Calculated properties

Compound, System, Theory, Mean interatomic distance from Zr to its bonded neighbors [Å]
"P42/nmc tetragonal ZrO2, Ga on 6.25% of cation sites, compensating O vacancies on 1.56% of O sites", "film constrained in plane to the (111) net of the polar phase, biaxially strained by -1%, own lowest-energy orientation, alloy modeled by one Zr30Ga2O63 SQS", r2SCAN+rVV10, 2.145